Calculated properties

CsAg3Se2(010) slab (space group C2/m), CsAg3Se2-terminated, with CsAg3Se2 beneath
functional: r2SCAN+rVV10
calculated surface band gap: 0.48 eV

Mn0.75Fe0.25Pd (space group P4/mmm), statistically disordered mixed crystal
functional: r²SCAN
average Fe–Fe nearest-neighbor distance: 2.83 angstrom
mean Fe–Mn NN distance: 2.83 angstrom
mean Fe–Pd NN distance: 2.69 angstrom
average Mn–Mn nearest-neighbor distance: 2.85 angstrom
mean Mn–Pd NN distance: 2.70 angstrom

GdScO3 (space group P63/mmc)
functional: r²SCAN
dNN(Sc–O): 2.05 angstrom
dNN(Gd–O): 2.32 angstrom

chalcopyrite CuInS2, Sn_In defect
functional: r2SCAN with HSE06 band edges
unpaired electron count at charge +1: 0.00
unpaired electron count at charge 0: 1